Computed values

Within HSE06 hybrid DFT, an N dangling bond (backed by three Al) near the interface of Al2O3 on Al0.25Ga0.75N(0001) (1.3 Å into the Al0.25Ga0.75N from interface 2, the N face, (000-1), of Al0.25Ga0.75N against Al2O3) (remark: one site in one model; this method failed its lab check on Si and SiC) is found to have a transition level above valence band of Al0.25Ga0.75N (+1/0) of 0.66 eV and a transition level above valence band of Al0.25Ga0.75N (0/-1) of 1.50 eV.
Within HISS, a vacant N site near the interface of Si3N4 on both polar faces of Al0.25Ga0.75N (interface 2, Al0.25Ga0.75N (000-1) (N face)/amorphous Si3N4, d = 4.0 Å into the Si3N4, site bonded to 3 Si atoms) (remark: one site in one model; a metastable level in HSE06; the defect moves or rebonds away from this site; the same calculation in HSE06 missed its lab check) is found to have a transition level above valence band of Al0.25Ga0.75N (0/-1) of 3.21 eV.